Simulation summary

An O atom (bonded to 1 In and 2 Zn; 3.99 Å from the defect) at interstitial H (charge +1; as a hydroxyl; nearest metals Ga at 2.4 Å, Zn at 2.7 Å, Zn at 2.9 Å, Zn at 2.9 Å and Ga at 3.1 Å) in amorphous InGaZnO4 of low density (5.24 g/cm³) was studied in r²SCAN (remark: such values missed their lab check; a learned potential made the glass; the sign means little, as η is near 1), where its NQCC C_Q for ¹⁷O equals 5.05 MHz and its asymmetry ηQ of the quadrupole coupling tensor equals 0.90.
Within LAK on r²SCAN geometries, an O atom (bonded to 1 In, 1 Ga and 2 Zn; 2.94 Å from the defect) at an O vacancy holding two H (charge +2; as one H on metal and a hydroxyl; the missing O was bonded to 2 In and 2 Ga; nearest metals Ga at 1.8 Å, Ga at 2.2 Å, In at 2.4 Å, In at 2.5 Å and Zn at 3.5 Å) in amorphous indium gallium zinc oxide with an atomic ratio of In:Ga:Zn = 4:2:3 (remark: such values missed their lab check; a learned potential made the glass) is found to have a NQCC C_Q for ¹⁷O of 4.62 MHz.
An O atom (bonded to 1 Ga and 3 Zn at 1.87 to 2.07 Å) in amorphous indium gallium zinc oxide with an atomic ratio of In:Ga:Zn = 1:1:2 (undefected host, quenched structure no. 3) was studied in r²SCAN with semicore states (remark: such values missed their lab check; a learned potential made the glass), where its NQCC C_Q for ¹⁷O equals -2.74 MHz.
Within r²SCAN, an O atom (bonded to 2 In, 1 Ga and 1 Zn; 3.13 Å from the defect) at an O vacancy holding one H (charge -1; as H on metal; the missing O was bonded to 3 In and 1 Ga; nearest metals Ga at 1.6 Å, In at 2.2 Å, In at 2.4 Å, In at 2.5 Å and Ga at 3.4 Å) in amorphous indium gallium zinc oxide with an atomic ratio of In:Ga:Zn = 2:1:2 (remark: such values missed their lab check; a learned potential made the glass; the structure isn't a minimum in HSE06; it may ionize in a larger cell; metals trap two of the electrons, and in HSE06 such forms are almost never as stable as charge +1) is found to have a NQCC C_Q for ¹⁷O of -2.70 MHz and an asymmetry ηQ of the quadrupole coupling tensor of 0.73.
Within LAK on r²SCAN geometries, an O atom (neighbours Zn at 1.91 Å (which has 4 O), In at 2.10 Å (6 O), In at 2.14 Å (5 O); 2.8 Å from the defect) at interstitial H (charge -1; as H on metal; nearest metals Zn at 1.7 Å, In at 1.9 Å, Zn at 2.3 Å, In at 2.7 Å and In at 3.3 Å) in amorphous indium gallium zinc oxide with an atomic ratio of In:Ga:Zn = 3:1:1 (remark: such values missed their lab check; a learned potential made the glass; usually not the lowest form at this charge; includes a lasting rearrangement of the glass) is found to have a NQCC C_Q for ¹⁷O of 4.69 MHz and an asymmetry ηQ of the quadrupole coupling tensor of 0.76.
Within r²SCAN, an O atom (bonded to 2 In and 1 Ga; to 3 In and 1 Ga without the defect; 1.93 Å from the defect) at an O vacancy (charge +2; the missing O was bonded to 3 In and 1 Ga; nearest metals Ga at 1.9 Å, In at 2.3 Å, In at 2.5 Å, In at 2.5 Å and In at 3.4 Å) in amorphous indium gallium oxide with an atomic In:Ga ratio of 3:1 (remark: such values missed their lab check; a learned potential made the glass; includes a lasting rearrangement of the glass) is found to have a NQCC C_Q for ¹⁷O of -4.04 MHz and an asymmetry ηQ of the quadrupole coupling tensor of 0.58.
Within HSE06 on r²SCAN geometries, an O atom (bonded to 2 In and 2 Zn; 2.91 Å from the defect) at interstitial H (charge -1; as H on metal; nearest metals Zn at 1.7 Å, Zn at 1.7 Å, Ga at 2.8 Å, Zn at 3.0 Å and In at 3.1 Å) in amorphous In-Ga-Zn oxide (In:Ga:Zn = 5:1:6) (remark: such values missed their lab check; a learned potential made the glass; usually not the lowest form at this charge) is found to have a NQCC C_Q for ¹⁷O of 2.46 MHz.
Within HSE06 on r²SCAN geometries, an O atom (bonded to 1 In and 2 Ga; to 1 In and 3 Ga without the defect; 2.50 Å from the defect) at interstitial H (charge -1; as H on metal; nearest metals Ga at 1.5 Å, Ga at 1.9 Å, Ga at 3.1 Å, Ga at 3.6 Å and In at 3.8 Å) in amorphous indium gallium zinc oxide with an atomic ratio of In:Ga:Zn = 2:3:1 (remark: such values missed their lab check; a learned potential made the glass; usually not the lowest form at this charge; includes a lasting rearrangement of the glass) is found to have a NQCC C_Q for ¹⁷O of 2.71 MHz.
An O atom (bonded to 3 Ga at 1.86 to 1.94 Å) (the lower in coupling of 2 such) in amorphous Ga2O3 (defect-free, quenched sample 4) was studied in r²SCAN (remark: such values missed their lab check; a learned potential made the glass), where its NQCC C_Q for ¹⁷O equals 5.86 MHz and its asymmetry ηQ of the quadrupole coupling tensor equals 0.25.
An O atom (bonded to 1 In and 2 Ga; 3.18 Å from the defect) at an O vacancy (charge +2; the missing O was bonded to 2 In and 1 Ga; nearest metals Ga at 2.1 Å, In at 2.4 Å, In at 2.7 Å, Ga at 3.0 Å and Ga at 3.4 Å) in amorphous indium gallium oxide with an atomic In:Ga ratio of 1:2 was studied in LAK on r²SCAN geometries (remark: such values missed their lab check; a learned potential made the glass), where its NQCC C_Q for ¹⁷O equals 4.08 MHz.
An O atom (bonded to 4 Zn; 3.17 Å from the defect) at an O vacancy holding two H (charge +2; as one H on metal and a hydroxyl; the missing O was bonded to 4 Zn; nearest metals Zn at 2.0 Å, Zn at 2.3 Å, Zn at 2.3 Å, Zn at 2.3 Å and Zn at 3.5 Å) in amorphous In-Ga-Zn oxide (In:Ga:Zn = 1:1:4) was studied in LAK on r²SCAN geometries (remark: such values missed their lab check; a learned potential made the glass), where its NQCC C_Q for ¹⁷O equals -3.00 MHz.
An O atom (bonded to 1 In, 1 Ga and 1 Zn; 3.39 Å from the defect) at an O vacancy (charge 0; the missing O was bonded to 2 Ga and 1 Zn; nearest metals Ga at 1.5 Å, Ga at 1.6 Å, Zn at 2.1 Å, Zn at 3.4 Å and Ga at 3.5 Å) in amorphous In-Ga-Zn oxide (In:Ga:Zn = 1:2:1) was studied in HSE06 on r²SCAN geometries (remark: such values missed their lab check; a learned potential made the glass), where its NQCC C_Q for ¹⁷O equals 5.14 MHz.
Within HSE06 on r²SCAN geometries, an O atom (bonded to 4 Zn; 3.13 Å from the defect) at interstitial H (charge -1; as H on metal; nearest metals Zn at 1.7 Å, Zn at 1.7 Å, Zn at 2.6 Å, In at 3.0 Å and Zn at 3.1 Å) in amorphous indium zinc oxide with an atomic In:Zn ratio of 1:3 (remark: such values missed their lab check; a learned potential made the glass; usually not the lowest form at this charge; includes a lasting rearrangement of the glass; the sign means little, as η is near 1) is found to have a NQCC C_Q for ¹⁷O of 2.70 MHz.
Within LAK on r²SCAN geometries, an O atom (neighbours In at 2.09 Å (which has 5 O), In at 2.12 Å (6 O), In at 2.17 Å (6 O), In at 2.30 Å (5 O); 2.61 Å from the defect) at interstitial H (charge -1; as H on metal; nearest metals In at 1.9 Å, In at 2.0 Å, In at 2.9 Å, In at 3.1 Å and In at 3.1 Å) in glassy In2O3 (remark: such values missed their lab check; a learned potential made the glass; usually not the lowest form at this charge) is found to have a NQCC C_Q for ¹⁷O of -3.23 MHz and an asymmetry ηQ of the quadrupole coupling tensor of 0.71.
Within LAK on r²SCAN geometries, an O atom (bonded to 2 In and 2 Zn; 3.52 Å from the defect) at interstitial H (charge -1; as a hydroxyl; nearest metals Zn at 2.0 Å, In at 2.4 Å, In at 2.7 Å, In at 2.7 Å and In at 3.0 Å) in amorphous indium zinc oxide with an atomic In:Zn ratio of 1:1 (remark: such values missed their lab check; a learned potential made the glass; metals trap two of the electrons, and in HSE06 such forms are almost never as stable as charge +1) is found to have a NQCC C_Q for ¹⁷O of -1.80 MHz.
An O atom (bonded to 2 In and 2 Zn; 3.16 Å from the defect) at an O vacancy (charge 0; the missing O was bonded to 2 In, 1 Ga and 1 Zn; nearest metals Zn at 1.8 Å, In at 1.8 Å, Ga at 2.3 Å, In at 2.6 Å and Zn at 3.3 Å) in amorphous indium gallium zinc oxide with an atomic ratio of In:Ga:Zn = 1:3:6 was studied in r²SCAN (remark: such values missed their lab check; a learned potential made the glass; it may ionize in a larger cell), where its NQCC C_Q for ¹⁷O equals -1.22 MHz and its asymmetry ηQ of the quadrupole coupling tensor equals 0.33.
An O atom (bonded to 4 Ga; 2.85 Å from the defect) at an O vacancy holding two H (charge +2; as one H on metal and a hydroxyl; the missing O was bonded to 1 In and 3 Ga; nearest metals Ga at 1.9 Å, Ga at 2.2 Å, Ga at 2.3 Å, In at 2.5 Å and Ga at 3.6 Å) in amorphous indium gallium oxide with an atomic In:Ga ratio of 1:5 was studied in HSE06 on r²SCAN geometries (remark: such values missed their lab check; a learned potential made the glass), where its NQCC C_Q for ¹⁷O equals -4.40 MHz.
An O atom (bonded to 3 In and 1 Ga at 1.94 to 2.27 Å) in amorphous indium gallium zinc oxide with an atomic ratio of In:Ga:Zn = 2:1:1 (undefected host, quenched structure no. 6) was studied in r²SCAN with semicore states (remark: such values missed their lab check; a learned potential made the glass), where its NQCC C_Q for ¹⁷O equals -2.35 MHz.
An O atom (bonded to 3 In and 1 Zn; 2.80 Å from the defect) at interstitial H (charge -1; as H on metal; nearest metals Zn at 1.7 Å, In at 2.0 Å, Zn at 2.7 Å, In at 2.8 Å and In at 3.2 Å) in amorphous indium zinc oxide with an atomic In:Zn ratio of 2:1 was studied in HSE06 on r²SCAN geometries (remark: such values missed their lab check; a learned potential made the glass; usually not the lowest form at this charge), where its NQCC C_Q for ¹⁷O equals -2.12 MHz.
Within HSE06 on r²SCAN geometries, an O atom (bonded to 3 In and 1 Zn at 2.01 to 2.36 Å) in amorphous indium gallium zinc oxide with an atomic ratio of In:Ga:Zn = 2:1:3 (undefected host, quenched structure no. 1) (remark: such values missed their lab check; a learned potential made the glass) is found to have a NQCC C_Q for ¹⁷O of 2.11 MHz.
Within HSE06 on r²SCAN geometries, an O atom (bonded to 1 In, 1 Ga and 1 Zn; 3.23 Å from the defect) at interstitial H (charge -1; as a hydroxyl; nearest metals Zn at 2.4 Å, In at 2.7 Å, Ga at 2.7 Å, Zn at 2.7 Å and In at 2.8 Å) in amorphous In-Ga-Zn oxide (In:Ga:Zn = 1:3:2) (remark: such values missed their lab check; a learned potential made the glass; metals trap two of the electrons, and in HSE06 such forms are almost never as stable as charge +1; includes a lasting rearrangement of the glass) is found to have a NQCC C_Q for ¹⁷O of 4.23 MHz.
An O atom (bonded to 3 In at 2.06 to 2.15 Å) in amorphous indium gallium zinc oxide with an atomic ratio of In:Ga:Zn = 10:1:1 (undefected host, quenched structure no. 2) was studied in r²SCAN (remark: such values missed their lab check; a learned potential made the glass), where its NQCC C_Q for ¹⁷O equals 5.02 MHz and its asymmetry ηQ of the quadrupole coupling tensor equals 0.73.
An O atom (bonded to 4 In; 3.09 Å from the defect) at an O vacancy (charge 0; the missing O was bonded to 3 In and 1 Zn; nearest metals In at 1.8 Å, Zn at 2.4 Å, In at 2.6 Å, In at 2.7 Å and In at 3.0 Å) in amorphous In-Zn oxide (In:Zn = 5:1) was studied in HSE06 on r²SCAN geometries (remark: such values missed their lab check; a learned potential made the glass; it may ionize in a larger cell), where its NQCC C_Q for ¹⁷O equals 2.69 MHz.
An O atom (bonded to 1 Ga and 3 Zn; 2.65 Å from the defect) at an O vacancy holding one H (charge +1; as H on metal; the missing O was bonded to 2 Ga and 1 Zn; nearest metals Ga at 1.7 Å, Zn at 2.9 Å, Ga at 3.0 Å, Zn at 3.4 Å and Zn at 3.4 Å) in amorphous gallium zinc oxide with an atomic Ga:Zn ratio of 1:2 was studied in r²SCAN (remark: such values missed their lab check; a learned potential made the glass), where its NQCC C_Q for ¹⁷O equals 2.33 MHz and its asymmetry ηQ of the quadrupole coupling tensor equals 0.88.